DFT results

Within r²SCAN, InGa3Al2P6 (space group Pmm2) is found to have a formation energy per atom of -0.56 eV atom⁻¹. Within MACE-MPA-0 (machine-learned potential), Ba$_2$AuO$_4$ (space group #139) is found to have a formation energy per atom of -1.72 eV atom⁻¹. Pd$_3$AsSe (space group #12) was studied in PBEsol, where its formation energy per atom equals -0.27 eV atom⁻¹. Within HSE06, RbCuFCl$_2$ (space group #140) (remark: doubtful: it includes the strain energy of another functional's geometry) is found to have a formation energy per atom of -1.46 eV atom⁻¹.